rev-vdW-DF2 gives the reaction Al(Me-amd)* → Al* + Me-amd* on Ru(10-11) (Me-amd: N,N'-dimethylacetamidinate) (remark: this method puts whole depositions too far uphill) an energy of reaction with all species adsorbed separately of -0.17 eV. r2SCAN+rVV10//rev-vdW-DF2 gives formation of cyclo[C(CH₂CH₃)CH₂CH₂CHCH]* and H* from cyclo[C(CH₂CH₃)CH₂CH₂CH₂CH]* on the Mo(110) facet (remark: not checked against measurements) an energy of reaction with all species adsorbed separately of -0.59 eV. ωB97M-V//r2SCAN+rVV10 gives the reaction O-H* + HfCp(OMe)3 → O-Hf(OMe)3* + CpH (HfCp(OMe)3 = (cyclopentadienyl)trimethoxohafnium) on methylated a-SiO₂ (SiOCH model) with 2.8 Si-CH₃ and 1.4 OH per nm² (1.45 nm² cell) (remark: not checked against measurements; one patch of a glass that a learned potential made; the slab may have a lower form) an E(adsorbed products) − E(separated reactants) of -0.73 eV, a reaction energy including product desorption, relative to the separated reactants of -0.35 eV, an energy of the separated products relative to the separated reactants, with surface annealing of -0.69 eV and a product desorption energy of 0.38 eV. RPBE//rev-vdW-DF2 predicts that the reaction Ti(NH3)Cl2* → Ti(NH3)Cl* + Cl* on N/Ti-terminated TiN(100) (remark: this method puts whole depositions too far uphill) has an energy of reaction with all species adsorbed separately of 1.06 eV. RPBE//rev-vdW-DF2 gives the reaction CHNH* → CNH* + H* on Cu(111) (remark: not checked against measurements) an energy of reaction with all species adsorbed separately of 0.02 eV. optB88-vdW//rev-vdW-DF2 predicts that the elementary step SiH₃F* + * → SiH₂F* + H* on W(110) (remark: not checked against measurements) has an energy of reaction with all species adsorbed separately of -0.33 eV. optB88-vdW//rev-vdW-DF2 gives N₂H₄(ads) → 2 NH₂(ads) on Rh(111) with 4.0 preadsorbed Cl atoms per nm² (1.01 nm² cell) (remark: not checked against measurements) an energy of reaction with all species adsorbed separately of -1.02 eV. ωB97M-V//r2SCAN+rVV10 gives the reaction PH2(tBu) → C4H10P* + H* (by P-H scission, with the H going to the surface's O; PH2(tBu) = (tert-butyl)phosphine) on amorphous HfO₂ film surface with an areal OH density of 6.7/nm² (1.19 nm² cell) (remark: not checked against measurements; one patch of a glass that a learned potential made; other bonds change too) a reaction energy from the separated reactants to the adsorbed products, with the surface annealed of -0.21 eV. RPBE//rev-vdW-DF2 gives the reaction Ir(C2H4)(Cp)* → Ir(C2H4)* + (Cp)* on Ir(111) (remark: this method puts whole depositions too far uphill) an energy of reaction with all species adsorbed separately of -0.57 eV. optB88-vdW//r2SCAN+rVV10 predicts that the reaction CHO2* + H* → H2 + CO2* at a full inhibitor layer of HCOOH (bound by HCOOH + NH2* → CHO2* + NH3; 4.3 per nm²) on a-Si₃N₄ slab terminated by NH₂ (4.3 nm⁻²) and NH (4.3 nm⁻²) (1.16 nm² cell) (remark: r2SCAN+rVV10 missed its lab check on layers' densities and losses; its edge-sharing tetrahedra may be unusually reactive; one patch of a glass that a learned potential made; the gaseous product is hardly bound there; the slab has a lower form) has a reaction energy to the adsorbed products of 2.93 eV.